harmonic transition-state theory on RPBE//rev-vdW-DF2 gives the reaction CHCCHCHC* → CCHCHC* + CH* on Al-terminated γ-TiAl(110) a 200 °C forward rate constant, log10(k/s⁻¹) of 8.7, a 300 °C forward rate constant, log10(k/s⁻¹) of 9.6, a 400 °C forward rate constant, log10(k/s⁻¹) of 10.2 and a log10 of the reverse rate constant in s⁻¹ at 300 °C, per site at unit coverages of 4.7. r2SCAN predicts that the intrinsic-type stacking fault on the (111) plane of cubic zinc selenide (ZnSe) (F4̄3m, cubic) (in a short simulation cell) (remark: this method missed its lab check on alloys) has a planar fault energy of 18.5 mJ/m². ωB97M-V//ωB97X-D3(BJ) predicts that the gas-phase dissociative ionization e⁻ + THF → C4H7O (SMILES [CH]1CCCO1) + H⁺ + 2 e⁻ (parent molecule: tetrahydrofuran) has a reaction threshold energy from thermochemistry at 0 K of 17.37 eV. RPBE//rev-vdW-DF2 gives SiHF(a) → SiH(a) + F(a) on the Ir(211) facet a reaction barrier measured from the adsorbed reactant of 1.21 eV. ωB97M-V/SMD//B3LYP-D4 gives the aqueous cleavage of the Si-Ge bond of Si(OSiH3)3-GeH3 (a cluster model of SiGe under its native oxide) by HF (plus 3 explicit H2O, etchant conc. 1 M, proceeding associatively) (remark: this method missed its lab check) a ΔE_elec of the reactant complex vs. separated reactants of -26.6 kJ mol⁻¹, an E_elec rel. to isolated reactants (TS1, Si-F formation/H transfer) of -10.5 kJ mol⁻¹, an electronic energy of formation of the first intermediate (adduct) from the isolated reactants of -16.3 kJ mol⁻¹, a second-step (Si–Ge bond scission) transition-state electronic energy relative to the reactants at infinite separation of 13.1 kJ mol⁻¹, an electronic energy of the third transition state (hydrogen transfer) with respect to the separated reactants of -15.8 kJ mol⁻¹ and an Eel(product complex) − Eel(separated reactants) of -136.4 kJ mol⁻¹. RPBE//rev-vdW-DF2 gives the reaction Ti(CH3NCH2)(N(CH3)2)3* → Ti(N(CH3)2)3* + CH3NCH2* on Si-terminated C49-TiSi2(021) (axes a < c < b) (remark: the saddle has no imaginary mode on a rigid slab; the barrier may be too low, as DFT didn't follow the whole path) a reaction barrier measured from the adsorbed reactant of 1.37 eV. PBE0-D3(BJ) gives the gas-phase reaction Cd(NMe2)2 → Cd(NMe2) + NMe2 (remark: not checked against measurements) a bond dissociation energy at 298 K (as an enthalpy) of 191.8 kJ mol⁻¹ and an entropy of reaction, ΔS_rxn (T = 298 K, P = 1 bar) of 192 J/(mol K). PBEsol + Boltzmann transport with a constant mean free path predicts that Zr9Pt11 (I4/m) (r2SCAN structure) (remark: the same calculation in r2SCAN missed its lab check; the mean Hall coefficient's sign depends on the scattering that is assumed) has a 295 K ordinary Hall coeff. (low field, B along a, − for electrons, + for holes) of -0.986 ×10⁻¹⁰ m³/C, an ordinary Hall resistivity per unit field ρH/B at 295 K for weak B along c (negative for electron-like conduction) of -1.42 ×10⁻¹⁰ m³/C and a directional mean of the ordinary Hall coefficient for ωcτ ≪ 1 at 295 K (RH < 0 for electrons) of -1.13 ×10⁻¹⁰ m³/C. ωB97X-D3(BJ) predicts that gaseous HfOF2⁺ (doublet, cation of: difluorooxohafnium) has a R_Hf–O of 1.936 Å, a Hf–F distance (center to ligand) of 1.849 Å, an angle F-Hf-F of 115 deg and an angle F-Hf-O of 109 deg. ωB97X-D3(BJ) gives the vapor-phase ligand metathesis of Rh(CH₂CHCH₂)(CO)₂ with BH₃ giving RhH(CO)₂ and BH₂CH₂CHCH₂ a molar entropy of the transition structure for elementary step 2 of 2 on the singlet PES relative to the separated reactants (298 K, 1 bar) of -148.3 J/(mol K) and a ΔZPE‡ relative to separated reactants (singlet path, step 2 of 2) of 8.7 kJ mol⁻¹. r2SCAN predicts that a freestanding 0.73-nm-thick (112̄0)-oriented thin film of hexagonal tantalum nitride (TaN) (P6̄m2, hexagonal) (5 ML thick) (remark: this method missed its lab check on elements' work functions; magnetic here, unlike the bulk, perhaps spuriously) has a workfunction ϕ of 4.33 eV. r2SCAN gives In2O3 (Ia-3) with Y on 6.25% of the In sites (1.9×10²¹ cm⁻³) (periodic array of neutral dopants, site beside 6 O, at the undoped r2SCAN lattice, site symmetry 2, no spin-orbit coupling) (remark: not checked against measurements; another form is close in energy, and other methods may prefer it) a conduction band velocity normalized to the undoped band's at the level one electron per dopant would reach (corrected for the dopant array's band folding) of 0.99, a spectral weight of the unfolded conduction band at the level corresponding to one electron per dopant of 95 %, an yttrium admixture in the conduction band at the level reached if each dopant gave one electron of 1.3 % and a site-projected conduction-band weight (replaced atom, before doping, at the level reached with one electron per dopant) of 3.4 %. harmonic free energies on r²SCAN+rVV10//rev-vdW-DF2 predicts that an adlayer of atomic I on Pt(111) (1.29 nm² cell) (remark: rough, and ignores reactions; a lower bound, as no denser layer was counted) has an equilibrium adsorbate coverage at 200 °C, p(I2) = 10 Pa of 7.0 per nm². r2SCAN predicts that a Zn atom (bonded to 3 O; to 4 O without the defect; 3.59 Å from the defect) at interstitial H (charge -1; as a hydroxyl; nearest metals Zn at 2.5 Å, Zn at 2.5 Å, Zn at 2.7 Å, In at 2.9 Å and Zn at 3.1 Å) in amorphous oxide of In and Zn in the atomic ratio 1:2 (remark: such values missed their lab check; a learned potential made the glass; it may ionize in a larger cell; metals trap two of the electrons, and in HSE06 such forms are almost never as stable as charge +1; includes a lasting rearrangement of the glass) has a C_Q(⁶⁷Zn) of 23.5 MHz and a quadrupole asymmetry parameter η of 0.86. PBEsol ΔSCF on r²SCAN+rVV10 geometries gives a Si atom (in ClSi; bonded to Cl, and to 3 Rh of the surface) of reacted SiCl2 (split into ClSi (on Rh) and Cl (on Rh)) on bare (111)-oriented rhodium surface (θ = 1.01 nm⁻²) (remark: its lab check passed, but had no case like this; other products may be lower) a Si 2p3/2 core-level binding energy relative to EF (calibrated against one experimental peak) of 99.74 eV. ωB97M-V/C-PCM//B3LYP-D4 gives H₃PO₄-assisted hydrolysis of the Si-Cl bond of Si(SiH₃)₃-Cl (cluster model of halogen-etched Si) in water (plus 3 explicit H2O, etchant conc. 1 M, proceeding associatively) (remark: this method missed its lab check) a Gibbs energy change ΔG for forming the prereaction complex from the separated reactants at 25 °C of 41.0 kJ mol⁻¹, a ΔG‡(TS1) vs. separated reactants (Si–O formation, 25 °C) of 40.6 kJ mol⁻¹, a Gibbs free energy of the intermediate (adduct) relative to the separated reactants at 25 °C of 37.9 kJ mol⁻¹, a ΔG(separated reactants → TS2) for Si–Cl bond cleavage with transfer of hydrogen at 25 °C of 41.6 kJ mol⁻¹ and a Gibbs free energy change from the separated reactants to the product complex at 25 °C of 4.2 kJ mol⁻¹.